When a two-dimensional crystal of Sb2SeTe2 (bilayer, 180° twist, Te on top of Se) is calculated with PBEsol+D3(BJ), the computed electronic band gap is 0.4 eV.

We ran SCAN on NbTaN2 [#44] (1/1 superlattice) and found that its m_h* (harmonic average over directions) is 0.179 m_e.

When a two-dimensional crystal of InTe (indium monotelluride) is calculated with HSE03, the VBM depth below vacuum is 5.8 eV.

We ran PET-OMat-S (machine-learned potential) on HgZnCd2S2Se2 [#6] (1/1 superlattice) and found that its ΔH_f is -0.5 eV/atom.

We ran PET-OMat-S (machine-learned potential) on Nb4AlGaC2 [P-3m1] (2 + 2 superlattice) and found that its G_H is 97.34 GPa and its Hill-averaged Young's modulus is 244.5 GPa.

We ran PBE+D3 on a sheet of SnSe2 (two layers, parallel, Se over Se) and found that its electron affinity (EA) is 5.0 eV.

When AgTa [#129] is calculated with PET-OMAD-S (machine-learned potential), the ΔH_f is 0.2 eV/atom.

When LiAlS2 (lithium aluminum disulfide) [#156] is calculated with PBEsol (remark: doubtful), the m_h* (harmonic average over directions) is 0.942 m_e.

We ran HSE06 on a two-dimensional crystal of GeBi2SeTe3 (remark: doubtful) and found that its electron affinity (EA) is 4.4 eV.

We ran PBE on YTaO4 (yttrium tantalate) [#119] and found that its m_h* (harmonic average over directions) is 2.804 m_e.

When CdMgCs2Br6 [#164] (1/1 superlattice) is calculated with HSE06@PBE, the computed electronic band gap is 4.5 eV.

When VTiGe2 [#71] is calculated with PBE, the density of electronic states g(E) within roughly 0.4 eV on either side of the Fermi level is 0.651 states/eV per atom.

We ran LDA on MoTiSSe2Te [#6] (1/1 superlattice) (remark: doubtful: it includes the strain energy of another functional's geometry) and found that its ΔH_f is -0.8 eV/atom.

When WMoO6 [#225] (1/1 superlattice) is calculated with revPBE, the computed electronic band gap is 0.3 eV.

When dhcp Pd [P63/mmc] is calculated with PBE, the density ρ is 11.49 g/cm³, the mean nearest-neighbor separation is 2.786 Å, the a-axis length is 2.786 Å, the c lattice constant is 9.157 Å and the Pd–neighbour distance averaged over the 12 closest atoms is 2.792 Å. Experimentally, Pd (Fm-3m) has a density of 12.02 g/cm³ (at STP).

We ran HSE06@PBE on a two-dimensional crystal of Bi2Se2Te (two monolayers in the same orientation, selenium above selenium) and found that its VBM depth below vacuum is 5.9 eV.

We ran PBEsol on Mo2TiHfCN3 [#156] (2/2 superlattice) and found that its average volume per atom is 10 A^3/atom.

We ran PBE on Co2CrTiSb2 [#160] (remark: doubtful) and found that its magnetic moment is 0.3 Bohr magnetons per atom.

We ran PET-MAD-S 1.6 (machine-learned potential) on Zn3Mg3SSe5 [#8] (1/1 superlattice) and found that its average volume per atom is 24 A^3/atom.

When Co2GeSi [#11] is calculated with PBE, the density ρ is 7.282 g/cm³, the mean nearest-neighbor separation is 2.304 Å, the a-axis length is 5.362 Å, the lattice constant b is 3.051 Å, the c lattice constant is 6.094 Å and the β (conventional cell) is 90.15 degrees.

We ran GLLB-SC on Zn4S3Se [Cm] and found that its m_h* (harmonic average over directions) is 0.402 m_e.

When HfTiN [Pmn21] is calculated with vdW-DF-cx, the average volume per atom is 14 A^3/atom.

When CsRbO2 [Pmmn] (3 + 3 superlattice) is calculated with PBEsol, the average volume per atom is 24 A^3/atom.

When a sheet of NbS2 is calculated with MACE-MPA-0 (machine-learned potential) (remark: doubtful: it includes the strain energy of another functional's geometry), the ΔH_f is -1.0 eV/atom.

We ran optB88-vdW on Ba3SrBiSb [Imm2] (1 + 1 superlattice) and found that its computed electronic band gap is 0.0 eV.

When In2IBr [#38] (3/3 superlattice) is calculated with PBE, the m_e* is 0.24 m_e.

When Sn2SeS [#14] (2/2 superlattice) is calculated with rev-vdW-DF2, the S–neighbour distance averaged over the 3 closest atoms is 2.686 Å and the Se–neighbour distance averaged over the 3 closest atoms is 2.810 Å.

We ran HSEsol on a sheet of SbGaSe2S (two layers, parallel, Se over Se) (remark: doubtful) and found that its VBM depth below vacuum is 5.6 eV.

When a two-dimensional crystal of BiSbSe2Te (bilayer, 180° twist, Se on top of Sb) is calculated with PBE+D3, the VBM depth below vacuum is 5.3 eV.

We ran PBEsol on LaCeCu2Sn2 [P-3m1] (1 + 1 superlattice) and found that its density ρ is 7.700 g/cm³, its mean nearest-neighbor separation is 2.820 Å, its a-axis length is 4.523 Å, its c lattice constant is 7.832 Å, its La–neighbour distance averaged over the 12 closest atoms is 3.359 Å and its Ce–neighbour distance averaged over the 12 closest atoms is 3.174 Å.

We ran PBEsol on YScAlN3 [P2/c] (2 + 2 superlattice) (remark: doubtful: the gap is so narrow that the bands may be inverted) and found that its m_h* (harmonic average over directions) is 0.396 m_e.

When SnCl4 (tin tetrachloride) [#13] is calculated with PBE+D3(BJ), the average volume per atom is 27 A^3/atom.